First-principles data

[HSE06 on r2SCAN geometries] amorphous indium gallium zinc oxide with an atomic ratio of In:Ga:Zn = 3:1:1, Zn atom (bonded to 4 O at 1.92 to 2.01 Å), melt-quench model no. 4, without defects (remark: such values missed their lab check; a learned potential made the glass): nuclear quadrupole coupling constant C_Q of ⁶⁷Zn = -19.0 MHz
[DFT (r2SCAN)] InGaZnO₄ in the amorphous state, O atom (bonded to 2 Ga and 1 Zn; 2.78 Å from the defect) at an O vacancy holding one H (charge +1; as H on metal; the missing O was bonded to 2 Ga and 1 Zn; nearest metals Ga at 1.8 Å, Zn at 2.0 Å, Ga at 2.8 Å, Zn at 3.2 Å and In at 3.3 Å) (remark: such values missed their lab check; a learned potential made the glass): C_Q(¹⁷O) = 5.04 MHz, quadrupolar asymmetry parameter ηQ = 0.65
[PBE0-D3(BJ)//ωB97X-D3(BJ)] unimolecular gas-phase decomposition of Ir(CO)₃ to Ir(CO)₂ + CO (remark: not checked against measurements): bond dissociation energy D_0 = 1.63 eV
[DFT (r2SCAN)] bcc Mo(110) / D513 Pd2Al3(11-20) junction, bottom-up sequence, lattice matching 11:2 (surface cells), largest strain 0.6%, in-plane rotation of close-packed rows 8° per successive crystal (remark: an idealized interface): σ_Bader(Mo, bottom) = -1.3 e/nm², upper-Pd₂Al₃ net Bader charge per unit area = 1.3 e/nm²
[LAK on r2SCAN geometries] amorphous In-Ga-Zn oxide (In:Ga:Zn = 2:2:1), In atom (neighbours O at 2.11, 2.16, 2.16, 2.17, 2.28 and 2.39 Å; nearest metal Ga at 3.06 Å; 2.95 Å from the defect) at interstitial H (charge 0; as H on metal; nearest metals Zn at 1.7 Å, Ga at 1.9 Å, In at 2.9 Å, Ga at 3.1 Å and In at 3.1 Å) (remark: a learned potential made the glass; the structure isn't a minimum in HSE06; this form is never the stable one in HSE06): l = 0 component of the spin population in the atom's PAW augmentation sphere = -0.002 electrons, p spin population ρp inside the atom's PAW sphere = -0.002 electrons, d component of the site-projected spin magnetisation (PAW sphere) = 0.000 electrons
[rev-vdW-DF2] antiparallel WS₂-on-MoS₂ heterobilayer with AbA CbC stacking, atomic planes listed from the bottom, A/B/C for anions, layers strained to share one in-plane unit cell (remark: not checked against measurements; sensitive to the choice of valence shells): energy difference ΔE with respect to the AbA BaB stacking order = 17.85 meV per unit cell, vdW gap d_vdW (atomic plane to atomic plane) = 3.113 Å
[LDA on r2SCAN+rVV10 geometries] a free-standing (10-10) film of 12 cation layers cut from α (corundum, R-3c) Al2O3, indexed on a 4.8 × 4.8 × 13.0 Å cell, bare (remark: not checked against measurements): surface energy σ (mean of both faces) = 2.6 J/m^2, energy relative to the bulk α (corundum, R-3c) phase = 415.9 meV per cation, magnitude of the vacuum-level step across the film = 0.00 eV
[transition-state theory on optB88-vdW//r2SCAN+rVV10] amorphous WO3 with 4.1 OH per nm² (a model of tungsten's native oxide), butanal adsorbed, 1.46 nm² cell, gas at 10 Pa (remark: not checked against measurements; one patch of a glass that a learned potential made): log10 of the fractional coverage of physisorbed or chemisorbed intact molecules in equilibrium with the gas at 250 °C, not counting reactions = -2.7